Calculated properties

formula; theory; interface dipole potential [eV]
P4/nmm SrTiN2 (001)/F-43m AlSb (100) interface; r2SCAN+rVV10; -2.92